{"formula": "orthorhombic Ga2Al2AsP3", "sg": "Fmm2", "case": "uniaxial strain ∥ [010]: +1%", "xc": "GFN1-xTB (tight binding)", "E_strain [meV atom⁻¹]": 0.644, "σ_uniaxial (tensile > 0) [GPa]": 0.889}
{"formula": "rhombohedral ScBiFe2O6", "sg": "R3", "case": "biaxially strained by +4.5% in the (0001) plane, cell otherwise fixed", "xc": "GGA-PBEsol", "remark": "doubtful: the run may have ended in a false, metastable or unconverged electronic or spin state", "electronic density of states near the Fermi level (within about 0.2 eV) [states/eV per atom]": 0.349, "spin polarisation near the Fermi level [%]": -18.66, "max. atomic spin moment ms [μB]": 3.884, "E_strain [meV atom⁻¹]": 49.25, "mean in-plane stress (negative in compression) [GPa]": 7.255}
{"formula": "trigonal MoTiS4", "sg": "P-3m1", "xc": "PBE+D3(BJ)", "calculated band gap Eg [eV]": 0.00}
{"formula": "Ta6SnGe", "sg": "Pm-3", "xc": "PET-OMat-S (machine-learned potential)", "ΔHf [eV/atom]": -0.09}